a-Ga-Zn-O (cation ratio Ga:Zn = 1:5), Zn atom (bonded to 4 O and 1 H; to 4 O without the defect; 2.04 Å from the defect) at an O vacancy holding two H (charge 0; as two H on metals; the missing O was bonded to 1 Ga and 3 Zn; nearest metals Zn at 1.6 Å, Ga at 2.0 Å, Zn at 2.2 Å, Zn at 2.3 Å and Ga at 3.3 Å) by HSE06 on r2SCAN geometries (remark: such values missed their lab check; a learned potential made the glass) -> zinc-67 quadrupolar coupling C_Q 23.6 MHz
a-Ga-Zn-O (cation ratio Ga:Zn = 1:1), Zn atom (neighbours O at 1.95, 1.99, 2.00 and 2.24 Å; nearest metal Zn at 2.76 Å; 3.96 Å from the defect) at an O vacancy (charge +2; the missing O was bonded to 2 Ga and 2 Zn; nearest metals Ga at 1.9 Å, Zn at 2.2 Å, Zn at 2.3 Å, Ga at 3.3 Å and Zn at 3.6 Å) by LAK on r2SCAN geometries (remark: such values missed their lab check; a learned potential made the glass; includes a lasting rearrangement of the glass; the sign means little, as η is near 1) -> zinc-67 quadrupolar coupling C_Q 24.4 MHz, quadrupolar asymmetry parameter η_Q 0.85